DFT results

- RbTc4O8 (I4/m), double counting: following, bands: r2scan, kelvin: 600: r²SCAN+DMFT at 600 K magnetic ions' share of the states at the poorer edge of the gap by DMFT, taken as 0 if there is no gap or a wide band sets it 0.00 %
- Sr2Nb5O9 (P4/mmm): r²SCAN+DMFT at 600 K magnetic ions' share of the states at the poorer edge of the gap by DMFT, taken as 0 if there is no gap or a wide band sets it 0.00 %
- Sc2Mn3Si (C2), double counting: fixed, kelvin: 600: r²SCAN+DMFT at 600 K with a fixed double counting magnetic ions' share of the states at the poorer edge of the gap by DMFT, taken as 0 if there is no gap or a wide band sets it 0.00 %
- ZrCo5Rh4 (P4/m), double counting: fixed, bands: r2scan, kelvin: 300: r²SCAN+DMFT at 300 K with a fixed double counting magnetic ions' share of the states at the poorer edge of the gap by DMFT, taken as 0 if there is no gap or a wide band sets it 0.00 %
- Nb6Mn6BeSi3BP (P3), double counting: fixed, bands: pbesol, kelvin: 600: PBEsol+DMFT at 600 K with a fixed double counting magnetic ions' share of the states at the poorer edge of the gap by DMFT, taken as 0 if there is no gap or a wide band sets it 0.00 %
- Rb6Ti7Te14 (R3): r²SCAN+DMFT at 600 K with a fixed double counting magnetic ions' share of the states at the poorer edge of the gap by DMFT, taken as 0 if there is no gap or a wide band sets it 0.00 %
- ScCo6Ga6 (Immm), double counting: fixed, bands: r2scan, kelvin: 600: r²SCAN+DMFT at 600 K with a fixed double counting magnetic ions' share of the states at the poorer edge of the gap by DMFT, taken as 0 if there is no gap or a wide band sets it 0.00 %
- SrLaFeTiSiN3 (P4/nmm), double counting: fixed, bands: pbesol, kelvin: 600: PBEsol+DMFT at 600 K with a fixed double counting magnetic ions' share of the states at the poorer edge of the gap by DMFT, taken as 0 if there is no gap or a wide band sets it 0.00 %
- Na3RuO4 (P2/c), double counting: following, bands: pbesol, kelvin: 600: PBEsol+DMFT at 600 K magnetic ions' share of the states at the poorer edge of the gap by DMFT, taken as 0 if there is no gap or a wide band sets it 52 %
- LiCa6Ni3O12 (R32), double counting: fixed, kelvin: 600: PBEsol+DMFT at 600 K with a fixed double counting magnetic ions' share of the states at the poorer edge of the gap by DMFT, taken as 0 if there is no gap or a wide band sets it 14 %
- Li5Fe4CoAs5 (P4/n), double counting: fixed, bands: r2scan, kelvin: 600: r²SCAN+DMFT at 600 K with a fixed double counting magnetic ions' share of the states at the poorer edge of the gap by DMFT, taken as 0 if there is no gap or a wide band sets it 0.00 %
- V4Fe8Ga3Si (Pm-3m), double counting: fixed, bands: pbesol, kelvin: 600: PBEsol+DMFT at 600 K with a fixed double counting magnetic ions' share of the states at the poorer edge of the gap by DMFT, taken as 0 if there is no gap or a wide band sets it 0.00 %, mean lasting moment of the Fe atoms by DMFT 0.33 μB
- Nb3Cr (Pm-3n), double counting: fixed, bands: pbesol, kelvin: 600: PBEsol+DMFT at 600 K with a fixed double counting magnetic ions' share of the states at the poorer edge of the gap by DMFT, taken as 0 if there is no gap or a wide band sets it 0.00 %
- TiTaFe4Sn2 (P4/mmm), double counting: fixed, bands: r2scan, kelvin: 600: r²SCAN+DMFT at 600 K with a fixed double counting magnetic ions' share of the states at the poorer edge of the gap by DMFT, taken as 0 if there is no gap or a wide band sets it 0.00 %
- AgCuO2 (C2/m), double counting: following, bands: r2scan, kelvin: 600: r²SCAN+DMFT at 600 K magnetic ions' share of the states at the poorer edge of the gap by DMFT, taken as 0 if there is no gap or a wide band sets it 0.00 %
- Mg2TiO3 (Immm), u: 6.5, double counting: following, bands: pbesol, kelvin: 600: PBEsol+DMFT at 600 K with U = 6.5 eV magnetic ions' share of the states at the poorer edge of the gap by DMFT, taken as 0 if there is no gap or a wide band sets it 91 %